Rb₃AsSe₄ in Pnma, No. 62 by r2SCAN+rVV10 -> decomposition energy for Se(s) loss 0.44 eV per Se atom, weight loss as selenium in the first decomposition step 12.2 %
NaNbSe₂ in R3m, No. 160 by r²SCAN -> decomposition energy for Se(s) loss 1.91 eV per Se atom, weight loss as selenium in the first decomposition step 43.3 %